{"formula": "amorphous Ga-Zn mixed oxide with a molar Ga-to-Zn ratio of 1:1", "case": "O atom (bonded to 2 Ga and 1 Zn; 3.13 Å from the defect) at interstitial H (charge -1; as a hydroxyl; nearest metals Ga at 2.5 Å, Zn at 2.6 Å, Zn at 2.8 Å, Zn at 2.8 Å and Ga at 3.1 Å)", "xc": "LAK on r2SCAN geometries", "remark": "such values missed their lab check; a learned potential made the glass; metals trap two of the electrons; includes a lasting rearrangement of the glass", "quadrupole coupling C_Q of ¹⁷O [MHz]": 4.89}
{"formula": "amorphous In-Ga mixed oxide with a molar In-to-Ga ratio of 1:2", "case": "O atom (bonded to 1 In and 2 Ga; 3.98 Å from the defect) at an O vacancy holding two H (charge 0; as two H on metals; the missing O was bonded to 2 In and 1 Ga; nearest metals Ga at 1.9 Å, Ga at 2.7 Å, In at 2.9 Å, Ga at 3.2 Å and In at 3.3 Å)", "xc": "r2SCAN", "remark": "such values missed their lab check; a learned potential made the glass", "quadrupole coupling C_Q of ¹⁷O [MHz]": 5.92, "field-gradient asymmetry η": 0.32}
{"formula": "amorphous mixed oxide of indium, gallium and zinc in the atomic proportions 2:1:3", "case": "O atom (bonded to 1 In and 2 Zn; 3.00 Å from the defect) at an O vacancy (charge 0; the missing O was bonded to 2 In, 1 Ga and 1 Zn; nearest metals In at 1.7 Å, Zn at 1.9 Å, Ga at 2.1 Å, In at 2.7 Å and Zn at 3.7 Å)", "xc": "LAK on r2SCAN geometries", "remark": "such values missed their lab check; a learned potential made the glass", "quadrupole coupling C_Q of ¹⁷O [MHz]": 4.02}
{"formula": "amorphous In-Ga-Zn oxide (In:Ga:Zn = 2:3:1)", "case": "O atom (bonded to 2 Ga; 3.45 Å from the defect) at an O vacancy with one H 3.9 Å away (charge -1; as H on metal; the missing O was bonded to 1 In, 2 Ga and 1 Zn; the metals nearest to the vacant site are Zn at 1.5 Å, Ga at 1.8 Å, Ga at 2.1 Å, Zn at 2.6 Å and In at 3.6 Å)", "xc": "HSE06 on r2SCAN geometries", "remark": "such values missed their lab check; a learned potential made the glass; metals trap two of the electrons, and in HSE06 such forms are almost never as stable as charge +1", "quadrupole coupling C_Q of ¹⁷O [MHz]": -5.33}